Simulation summary

With PBEsol on HSE06 geometries, we obtain for a Si vacancy (charge 0; 8.9 Å into the Si0.75Ge0.25 from the interface; nearest its centre are Ge at 2.0 Å, Si at 2.0 Å and Si at 2.0 Å) in a stack of SiO2/Si0.75Ge0.25(001) system with the in-plane lattice parameter fixed to that of Si (remark: atoms' shifts narrowly missed their lab check; one small model of the interface; the alloy is an ordered stand-in) a defect-induced Ge 2p XPS binding energy shift in the initial-state approximation for the one atom of the higher-valued of 2 types located 3.6 Å from the center of the defect of 0.08 eV, a ground-state (initial-state) Si 2p binding-energy shift due to the defect, averaged over 2 atoms 3.8 Å from the defect's centre, 3rd highest in value of the 3 sorts at that distance of -0.17 eV, a defect-induced initial-state Si 2p core-level shift averaged over 3 atoms at 3.8 Å from the defect centre, 2nd highest of the 3 groups at that distance of -0.08 eV, an initial-state Si 2p BE shift due to the defect for the atom with the highest of 3 distinct values 3.8 Å from its center of 0.00 eV, an initial-state contribution to the defect-induced Si 2p binding-energy shift ΔE_B, averaged over 2 atoms at a distance of 3.9 Å from the defect center of -0.05 eV and an initial-state Si 2p binding energy shift due to the defect, for a single atom 4.4 Å from the defect centre of -0.05 eV.